[r2SCAN meta-GGA] HfNb₂In (space group Imm2, orthorhombic): interband ε2 (3 eV) = 18, interband ε2 (5 eV) = 10
[r2SCAN meta-GGA] CuAgZn₄ (space group P4/mmm, tetragonal): interband ε2 (0.5 eV) = 37, interband ε2 (0.75 eV) = 23, interband ε2 (1 eV) = 11, interband ε2 (1.25 eV) = 5.6, interband ε2 (1.5 eV) = 13, interband ε2 (2 eV) = 20
[r2SCAN+rVV10] CdZnAsBr (space group R3m, rhombohedral): interband ε2 (0.5 eV) = 1.1, interband ε2 (0.75 eV) = 0.67, interband ε2 (1 eV) = 0.48, interband ε2 (1.25 eV) = 0.39, interband ε2 (1.5 eV) = 0.31, interband ε2 (2 eV) = 2.0
[r2SCAN meta-GGA] CrB-type YbSi (space group Cmcm, orthorhombic): interband ε2 (3 eV) = 11, interband ε2 (5 eV) = 8.8
[r2SCAN meta-GGA] Y₄ZnIn₃ (space group P4/mmm, tetragonal): interband ε2 (0.5 eV) = 22, interband ε2 (0.75 eV) = 26, interband ε2 (1 eV) = 30, interband ε2 (1.25 eV) = 31, interband ε2 (1.5 eV) = 32, interband ε2 (2 eV) = 23
[r2SCAN meta-GGA] Cu₂AgAu₃ (space group P4/mmm, tetragonal): interband ε2 (0.5 eV) = 26, interband ε2 (0.75 eV) = 14, interband ε2 (1 eV) = 8.7, interband ε2 (1.25 eV) = 3.9, interband ε2 (1.5 eV) = 2.1, interband ε2 (2 eV) = 4.8
[r2SCAN meta-GGA] Ti4Fe2O (space group Fd-3m): interband ε2 (0.5 eV) = 68, interband ε2 (0.75 eV) = 54, interband ε2 (1 eV) = 41, interband ε2 (1.25 eV) = 38, interband ε2 (1.5 eV) = 30, interband ε2 (2 eV) = 20
[r2SCAN meta-GGA] Ti₄AlGe₇ (space group I4̄m2, tetragonal): interband ε2 (0.5 eV) = 34, interband ε2 (0.75 eV) = 41, interband ε2 (1 eV) = 39, interband ε2 (1.25 eV) = 32, interband ε2 (1.5 eV) = 28, interband ε2 (2 eV) = 28
[r2SCAN meta-GGA] Sc4FePd3 (space group P4/mmm): interband ε2 (0.5 eV) = 37, interband ε2 (0.75 eV) = 24, interband ε2 (1 eV) = 25, interband ε2 (1.25 eV) = 19, interband ε2 (1.5 eV) = 14, interband ε2 (2 eV) = 8.8
[r2SCAN meta-GGA] Nb₂W₃Mo₂ (space group C2/m, monoclinic): interband ε2 (3 eV) = 22, interband ε2 (5 eV) = 24
[r2SCAN meta-GGA] CoRh₃ (space group Imm2, orthorhombic): interband ε2 (0.5 eV) = 161, interband ε2 (0.75 eV) = 80, interband ε2 (1 eV) = 63, interband ε2 (1.25 eV) = 63, interband ε2 (1.5 eV) = 54, interband ε2 (2 eV) = 37
[r2SCAN meta-GGA] Ca₂YRh₄Sb₃ (space group P4̄m2, tetragonal): interband ε2 (3 eV) = 12, interband ε2 (5 eV) = 6.9
[r2SCAN+rVV10] TaPtSe₅ (space group Cmcm, orthorhombic): interband ε2 (0.5 eV) = 20, interband ε2 (0.75 eV) = 17, interband ε2 (1 eV) = 18, interband ε2 (1.25 eV) = 18, interband ε2 (1.5 eV) = 12, interband ε2 (2 eV) = 12
[r2SCAN meta-GGA] ScNi₆Zn₆ (space group Immm, orthorhombic): interband ε2 (3 eV) = 12, interband ε2 (5 eV) = 5.7
[r2SCAN meta-GGA] HfTi2Ga4 (space group I4/mmm): interband ε2 (0.5 eV) = 45, interband ε2 (0.75 eV) = 21, interband ε2 (1 eV) = 19, interband ε2 (1.25 eV) = 18, interband ε2 (1.5 eV) = 20, interband ε2 (2 eV) = 20
[r2SCAN meta-GGA] ZrTi₆Mo₂ (space group P3̄m1, trigonal): interband ε2 (3 eV) = 18, interband ε2 (5 eV) = 9.7
[r2SCAN meta-GGA] NbFeAl₂ (space group P4/mmm, tetragonal): interband ε2 (3 eV) = 17, interband ε2 (5 eV) = 8.0
[r2SCAN+rVV10] La3TeS2 (space group P-3m1): interband ε2 (0.5 eV) = 80, interband ε2 (0.75 eV) = 25, interband ε2 (1 eV) = 11, interband ε2 (1.25 eV) = 6.7, interband ε2 (1.5 eV) = 4.2, interband ε2 (2 eV) = 2.2
[r2SCAN meta-GGA] La₂IrGa₈ (space group P4/mmm, tetragonal): interband ε2 (3 eV) = 9.8, interband ε2 (5 eV) = 8.5
[r2SCAN+rVV10] La4P2SeCl (space group P2/m): interband ε2 (3 eV) = 4.2, interband ε2 (5 eV) = 7.1
[r2SCAN meta-GGA] gamma′-Cu₃Al: interband ε2 (0.5 eV) = 34, interband ε2 (0.75 eV) = 25, interband ε2 (1 eV) = 26, interband ε2 (1.25 eV) = 17, interband ε2 (1.5 eV) = 9.1, interband ε2 (2 eV) = 4.4
[r2SCAN meta-GGA] VCrFeAl (space group F4̄3m, cubic): interband ε2 (0.5 eV) = 28, interband ε2 (0.75 eV) = 19, interband ε2 (1 eV) = 20, interband ε2 (1.25 eV) = 25, interband ε2 (1.5 eV) = 27, interband ε2 (2 eV) = 27
[r2SCAN meta-GGA] TiAl₂ (space group Cmmm, orthorhombic): interband ε2 (3 eV) = 14, interband ε2 (5 eV) = 16
[r2SCAN+rVV10] BaPd₃Bi (space group Imma, orthorhombic): interband ε2 (3 eV) = 9.3, interband ε2 (5 eV) = 4.5
[r2SCAN+rVV10] Ag₂SnTe₃ (space group Imm2, orthorhombic): interband ε2 (0.5 eV) = 6.3, interband ε2 (0.75 eV) = 8.0, interband ε2 (1 eV) = 7.2, interband ε2 (1.25 eV) = 6.9, interband ε2 (1.5 eV) = 7.7, interband ε2 (2 eV) = 4.8
[r2SCAN meta-GGA] ScCo₂Al (space group P4/mmm, tetragonal): interband ε2 (0.5 eV) = 22, interband ε2 (0.75 eV) = 23, interband ε2 (1 eV) = 17, interband ε2 (1.25 eV) = 15, interband ε2 (1.5 eV) = 16, interband ε2 (2 eV) = 23
[r2SCAN meta-GGA] YIn₂Ga (space group P4/mmm, tetragonal): interband ε2 (3 eV) = 11, interband ε2 (5 eV) = 7.1
[r2SCAN meta-GGA] SrCa₂Al₂Ge₂ (space group Immm, orthorhombic): interband ε2 (3 eV) = 14, interband ε2 (5 eV) = 5.6
[r2SCAN meta-GGA] Rh2HfIn (space group P4/mmm): interband ε2 (3 eV) = 11, interband ε2 (5 eV) = 14
[r2SCAN meta-GGA] Y5MgRu4 (space group P4/mmm): interband ε2 (3 eV) = 10, interband ε2 (5 eV) = 7.7
[r2SCAN meta-GGA] Sc₆RuRh (space group I4/mmm, tetragonal): interband ε2 (3 eV) = 12, interband ε2 (5 eV) = 7.9
[r2SCAN meta-GGA] CoRhAs (space group Pnma, orthorhombic): interband ε2 (3 eV) = 15, interband ε2 (5 eV) = 9.0